Computed values

r²SCAN predicts that hexagonal Sr(BF4)3 [P6_3/m] has a Sr-site Vzz of -1.26 ×10²¹ V/m², a strontium electric field gradient (EFG) asymmetry parameter of 0.00, an absolute value of the nuclear quadrupole coupling constant of strontium of 9.28 MHz, a highest NQR transition frequency for Sr of 1.55 MHz, a B-site Vzz of -0.25 ×10²¹ V/m² and a boron electric field gradient (EFG) asymmetry parameter of 0.58.
r²SCAN gives monoclinic MnGa6 intermetallic [P2_1/m] a mean atomic volume of 18 Å³/atom.
r²SCAN predicts that monoclinic LaAsO [P2_1/m] has a dNN(La–O) of 2.38 Å and a distance between nearest arsenic atoms of 2.48 Å.
r²SCAN gives Zr3NiRh2Zn3 [P-62m] a density of states at the Fermi level of 0.66 per eV per atom.